Calculated properties

Q: What does HSE06 give for Cl substituting for C paired with B substituting for C (ClC–BC) in 4H-SiC (4H polytype, charge +1, spin 1/2, on the hexagonal site of C and the quasi-cubic site of C, about Cs symmetry, nucleus: Si with 4 C at 1.88 to 1.91 Å and 1 Si at 2.62 Å, 2.62 Å from the atom with the most spin, mean of 2 alike)?
A: The spin-up minus spin-down electron count in the atom's Voronoi cell is 0.054 electrons, the atomic s spin population ρs (PAW sphere) is 0.003 electrons, the PAW-sphere p spin population of the atom is 0.001 electrons and the d contribution to the site's PAW-sphere spin magnetisation is 0.014 electrons.

Q: What does PBEsol ΔSCF on r2SCAN+rVV10 geometries give for an O atom (bonded to 2 H, and to 2 Hf of the surface; donating an H bond to O) of intact adsorbed H2O on pristine (001) facet of m-HfO₂ (adsorption density 0.95 nm⁻²) (remark: not checked against measurements; the surface is metastable, as it has a lower form; at best metastable, as a reacted form is lower)?
A: The oxygen 1s core-electron binding energy shift (ΔCEBE) from O bonded to 2 H in gaseous H₂O is -0.08 eV.

Q: What does r²SCAN give for Ni in an interstitial position (Niᵢ) in α-Al₂O₃ (space group R3̄c) (total magnetic moment 1 μB for q = +1 and 0 μB for q = 0) (remark: this method missed its lab check)?
A: The (0/1+) level relative to the valence band maximum is 5.00 eV and the (0/1+) level's depth below the conduction band minimum is 2.15 eV.

Task: estimate the HSE06 result for Ga on Mg's site next to Na on Mg's site in MgO (space group Fm-3m) (charge -1, spin 1/2, about C2v symmetry, nucleus: Mg with 6 O at 2.05 to 2.11 Å, 4.24 Å from the atom with the most spin, mean of 2 alike) (remark: this charge is never the stable one; the isotropic part lacks core polarization).
Answer: ²⁵Mg principal hyperfine coupling constant of smallest magnitude -6.78 MHz, magnesium-25 hyperfine interaction along the principal axis of second-strongest coupling -6.78 MHz and ²⁵Mg principal hyperfine coupling constant of largest magnitude -7.73 MHz

Task: estimate the r2SCAN+rVV10 result for HCl-exposed β-Si₃N₄(0001) with 6.0 OH/nm² and 6.0 NH/nm², after 4.0 HCl/nm² had adsorbed (1.50 nm² surface cell) (remark: a rebuilt layer, which a real surface needn't reach; the starting surface has a lower form).
Answer: mean net atomic charge (Bader) before modification, surface Si that gains 1 added Cl neighbors 3.22 e, q_Si from Bader analysis, averaged over surface Si with 1 bonded added Cl, after modification 3.18 e, mean interatomic distance, prior to modification, along the Si–N back bonds that stay intact, for surface Si binding 1 added Cl 1.735 Å and average backbond length to N after the modification for surface Si bound to 1 of the added Cl (intact backbonds only) 1.720 Å

Task: estimate the binary-encounter-Bethe (BEB) theory on G0W0 levels//ωB97X-D3(BJ) result for gaseous SbFBr2 (name: dibromofluoroantimony) (remark: not checked against measurements).
Answer: energy of the electron-impact ionisation cross-section maximum 66 eV

Task: estimate the HISS + one-dimensional multiphonon theory with HSE06 coupling result for Mn on Al's site in rhombohedral LaAlO3 (space group R-3c) (net spin 3 μB at charge +1 and 4 μB at charge 0) (remark: a lower electronic state was found; the carrier changes its orbital on the way; such values missed their lab check badly, and real capture can be far faster).
Answer: direct non-radiative multiphonon capture cross-section for holes at 300 K, defect initially in charge state 0 1.8e-19 cm²

Q: What does ωB97X-D3(BJ) give for the pre-reaction complex of the gas-phase ligand exchange RhCl(PF₃)₂ + SiH(CH₃)₃ → RhH(PF₃)₂ + SiCl(CH₃)₃ (multiplicity: singlet)?
A: The scissile Rh–Cl bond distance is 2.33 Å, the MBO of the Rh–Cl bond that breaks in the reaction is 0.74, the scissile Si–H bond distance is 1.61 Å, the MBO of the Si–H bond that breaks in the reaction is 0.53, the distance between the Rh and H atoms that become bonded in the reaction is 1.70 Å and the MBO(Rh–H) for the bond formed during the reaction is 0.41.